Calculated properties

## hydroxylated monoclinic HfO2(-111), with 2.3 terminal OH, 2.3 bridging OH and 2.3 H2O per nm², F atom (bonded to Hf of the surface; accepting 2 H bonds from O) of reacted HF (split into F (on Hf) and H (on O)), coverage 0.76 per nm²
r2SCAN ΔSCF on r2SCAN+rVV10 geometries results
remark: not checked against measurements; other products may be lower
F 1s binding energy shift relative to F bonded to H in gas-phase HF: -4.86 eV
initial-state contribution to the F 1s core-level shift relative to F bonded to H in gas-phase HF: -1.22 eV
final-state contribution to the F 1s core-level shift relative to F bonded to H in gas-phase HF: -3.64 eV

## Si(111) slab with every first-layer Si singly terminated by H, F atom (in ClF, which has no bond to the surface; bonded to Cl) of reacted ClF3 (split into ClF (with no bond to the surface) and 2 × F (on Si)), coverage 0.87 per nm²
r2SCAN ΔSCF on r2SCAN+rVV10 geometries results
remark: not checked against measurements; other products may be lower; less sure, as electrons probably drifted into a level that the hole pulls down; a charge-transfer final state, so the main line may lie higher
EB(F 1s) minus mean EB of the 3 F bonded to Cl in gaseous ClF3: -3.63 eV
ΔBE_final(F 1s) vs. F bonded to Cl in gas-phase ClF3, averaged over 3 atoms of this kind: -3.28 eV

## clean W(110), F atom (bonded to 2 W of the surface; one of 2 alike) of reacted SF4 (split into S (on W) and 4 × F (on W)), coverage 0.88 per nm²
r2SCAN ΔSCF on r2SCAN+rVV10 geometries results
remark: not checked against measurements; other products may be lower
ΔEB(F 1s) + Φ(adsorbate-free surface), relative to the average over 4 F bonded to S in gaseous SF4: -4.58 eV
initial-state part of the F 1s shift (relative to F bonded to S in gaseous SF4, a mean over 4 such atoms, after adding the adsorbate-free surface's work function): -0.94 eV
final-state (screening) part of the F 1s shift (relative to F bonded to S in gaseous SF4, a mean over 4 such atoms, after adding the adsorbate-free surface's work function): -3.64 eV

## surface-hydroxylated (0001) α-Al2O3 (areal density of bridging OH = 15.3 nm⁻²), F atom (in C5HF6O2, which has no bond to the surface; bonded to C; one of 6 alike) of reacted hexafluoroacetylacetone (enol) (split into C5HF6O2 (with no bond to the surface) and H (on O)), coverage 0.73 per nm²
r2SCAN ΔSCF on r2SCAN+rVV10 geometries results
remark: not checked against measurements; other products may be lower
F 1s chemical shift relative to F bonded to C in gas-phase Hhfac, mean over 6 alike atoms: -1.97 eV
initial-state part of the F 1s shift (relative to F bonded to C in gaseous Hhfac, a mean over 6 such atoms): -1.31 eV
final-state (screening) part of the F 1s shift (relative to F bonded to C in gaseous Hhfac, a mean over 6 such atoms): -0.66 eV